compound	symmetry	system	method	remark	result
Ir_4/Gr	-	lowest form found, unreacted with the surface	r2SCAN+rVV10 in VASP	this method missed its lab check	E_bind per atom, free-atom reference (positive = stable) 3.69 eV
wurtzite GaN	P63mc	Mo on Ga's site, net spin 0 μB at charge +3 and 1 μB at charge +2	DD-r2SCAN	such barriers missed their lab check, and real ones can be far lower	activation barrier for capture of an electron at charge +3, Marcus model 1.61 eV; classical h⁺ capture barrier (CCD curve crossing, q_initial = +2) 0.06 eV; Marcus barrier height for hole trapping at the defect with charge +2 0.05 eV
polar orthorhombic (Pca21) Hf0.5Zr0.5O2 with Ga on 6.25% of the cation sites and compensating vacancies on 1.56% of the O sites	-	(111) film at -1% biaxial strain, one quasi-random Hf15Zr15Ga2O63 cell, lowest unconstrained path found for polarization reversal in 32 formula units	DFT (r2SCAN)	not checked against measurements	activation barrier for ferroelectric switching 20.7 meV per formula unit
chlorinated rutile TiO2(110), with 2.6 terminal Cl and 2.6 bridging Cl per nm²	-	surface Ti atom (bonded to 4 O and 2 Cl; 2.6 Å below the surface's top heavy atom)	r2SCAN on r2SCAN+rVV10 geometries	less sure, as electrons probably drifted into a level that the hole pulls down	Bader charge of Ti with the core hole (hole charge included) 2.02 e